According to r2SCAN+rVV10 shifted to the HSE06 gap, Rb3Tl2Cl3F2 [#139] has a direct absorption onset at α = 1 μm⁻¹ of 5.05 eV, a computed optical absorption onset relative to Eg of 0.23 eV, a direct absorption onset at α = 10 μm⁻¹ of 5.07 eV, an α at 589 nm (direct transitions only) of 0.00 per μm and a limiting efficiency of a 0.5-micrometre-thick solar cell based on the direct absorption spectrum of 0.0 %. At the r2SCAN+rVV10 shifted to the HSE06 gap level, TaOBr2Cl [#12] shows a direct absorption onset at α = 1 μm⁻¹ of 3.49 eV, a computed optical absorption onset relative to Eg of 0.04 eV, a direct absorption onset at α = 10 μm⁻¹ of 3.86 eV, an α at 589 nm (direct transitions only) of 0.00 per μm and a limiting efficiency of a 0.5-micrometre-thick solar cell based on the direct absorption spectrum of 1.3 %. At the r2SCAN shifted to the HSE06 gap level, Na5Al3F14 [#128] shows a direct absorption onset at α = 1 μm⁻¹ of 9.62 eV, a computed optical absorption onset relative to Eg of 0.44 eV, a direct absorption onset at α = 10 μm⁻¹ of 10.16 eV, an α at 589 nm (direct transitions only) of 0.00 per μm and a limiting efficiency of a 0.5-micrometre-thick solar cell based on the direct absorption spectrum of 0.0 %. According to r2SCAN shifted to the HSE06 gap, LiBaB9O15 [#161] has a direct absorption onset at α = 1 μm⁻¹ of 8.07 eV, a computed optical absorption onset relative to Eg of 0.61 eV, a direct absorption onset at α = 10 μm⁻¹ of 8.94 eV, an α at 589 nm (direct transitions only) of 0.00 per μm and a limiting efficiency of a 0.5-micrometre-thick solar cell based on the direct absorption spectrum of 0.0 %. At the r2SCAN shifted to the HSE06 gap level, ADP (ADP) [#122] shows a direct absorption onset at α = 1 μm⁻¹ of 8.36 eV, a computed optical absorption onset relative to Eg of 0.94 eV, a direct absorption onset at α = 10 μm⁻¹ of 9.06 eV, an α at 589 nm (direct transitions only) of 0.00 per μm and a limiting efficiency of a 0.5-micrometre-thick solar cell based on the direct absorption spectrum of 0.0 %. At the r2SCAN shifted to the HSE06 gap level, ZnNpF6·3H2O [#15] shows a direct absorption onset at α = 1 μm⁻¹ of 3.93 eV, a computed optical absorption onset relative to Eg of 0.04 eV, a direct absorption onset at α = 10 μm⁻¹ of 6.15 eV, an α at 589 nm (direct transitions only) of 0.00 per μm and a limiting efficiency of a 0.5-micrometre-thick solar cell based on the direct absorption spectrum of 0.0 %. At the r2SCAN shifted to the HSE06 gap level, RbUNbO6 [#74] shows a direct absorption onset at α = 1 μm⁻¹ of 3.97 eV, a computed optical absorption onset relative to Eg of 0.56 eV, a direct absorption onset at α = 10 μm⁻¹ of 4.22 eV, an α at 589 nm (direct transitions only) of 0.00 per μm and a limiting efficiency of a 0.5-micrometre-thick solar cell based on the direct absorption spectrum of 0.2 %. At the r2SCAN+rVV10 shifted to the HSE06 gap level, La4AuO4I3 [#38] shows a direct absorption onset at α = 1 μm⁻¹ of 3.39 eV, a computed optical absorption onset relative to Eg of 0.19 eV, a direct absorption onset at α = 10 μm⁻¹ of 3.52 eV, an α at 589 nm (direct transitions only) of 0.00 per μm and a limiting efficiency of a 0.5-micrometre-thick solar cell based on the direct absorption spectrum of 1.6 %. According to r2SCAN+rVV10 shifted to the HSE06 gap, TlCdRhCl6 [#149] has a direct absorption onset at α = 1 μm⁻¹ of 3.25 eV, a computed optical absorption onset relative to Eg of 0.28 eV, a direct absorption onset at α = 10 μm⁻¹ of 3.30 eV, an α at 589 nm (direct transitions only) of 0.00 per μm and a limiting efficiency of a 0.5-micrometre-thick solar cell based on the direct absorption spectrum of 2.3 %. At the r2SCAN+rVV10 shifted to the HSE06 gap level, KHg2O2I [#180] shows a direct absorption onset at α = 1 μm⁻¹ of 3.65 eV, a computed optical absorption onset relative to Eg of 0.75 eV, a direct absorption onset at α = 10 μm⁻¹ of 3.89 eV, an α at 589 nm (direct transitions only) of 0.00 per μm and a limiting efficiency of a 0.5-micrometre-thick solar cell based on the direct absorption spectrum of 1.2 %. According to r2SCAN+U shifted to the HSE06 gap, K2MnIn2O6 [#12] has a direct absorption onset at α = 1 μm⁻¹ of 3.97 eV, a computed optical absorption onset relative to Eg of 0.17 eV, a direct absorption onset at α = 10 μm⁻¹ of 4.21 eV, an α at 589 nm (direct transitions only) of 0.00 per μm and a limiting efficiency of a 0.5-micrometre-thick solar cell based on the direct absorption spectrum of 0.0 %. At the r2SCAN shifted to the HSE06 gap level, Li2BeCl4 [Pnma] shows a direct absorption onset at α = 1 μm⁻¹ of 7.93 eV, a computed optical absorption onset relative to Eg of 0.10 eV, a direct absorption onset at α = 10 μm⁻¹ of 8.39 eV, an α at 589 nm (direct transitions only) of 0.00 per μm and a limiting efficiency of a 0.5-micrometre-thick solar cell based on the direct absorption spectrum of 0.0 %. At the r2SCAN shifted to the HSE06 gap level, La3AsO6 [Cmc21] shows a direct absorption onset at α = 1 μm⁻¹ of 4.45 eV, a computed optical absorption onset relative to Eg of 0.03 eV, a direct absorption onset at α = 10 μm⁻¹ of 4.55 eV, an α at 589 nm (direct transitions only) of 0.00 per μm and a limiting efficiency of a 0.5-micrometre-thick solar cell based on the direct absorption spectrum of 0.0 %. At the r2SCAN shifted to the HSE06 gap + spin-orbit coupling level, Rb3Tl2I5 [C2/m] shows a direct absorption onset at α = 1 μm⁻¹ of 3.36 eV, a computed optical absorption onset relative to Eg of 0.02 eV, a direct absorption onset at α = 10 μm⁻¹ of 3.74 eV, an α at 589 nm (direct transitions only) of 0.00 per μm and a limiting efficiency of a 0.5-micrometre-thick solar cell based on the direct absorption spectrum of 1.9 %. According to r2SCAN+U shifted to the HSE06 gap, Ra4CoRe2O12 [R-3m] has a direct absorption onset at α = 1 μm⁻¹ of 3.09 eV, a computed optical absorption onset relative to Eg of 0.31 eV, a direct absorption onset at α = 10 μm⁻¹ of 3.37 eV, an α at 589 nm (direct transitions only) of 0.00 per μm and a limiting efficiency of a 0.5-micrometre-thick solar cell based on the direct absorption spectrum of 3.7 %. According to r2SCAN+rVV10 shifted to the HSE06 gap, LiPb2Br4Cl [C2/m] has a direct absorption onset at α = 1 μm⁻¹ of 4.03 eV, a computed optical absorption onset relative to Eg of 0.31 eV, a direct absorption onset at α = 10 μm⁻¹ of 4.47 eV, an α at 589 nm (direct transitions only) of 0.00 per μm and a limiting efficiency of a 0.5-micrometre-thick solar cell based on the direct absorption spectrum of 0.0 %.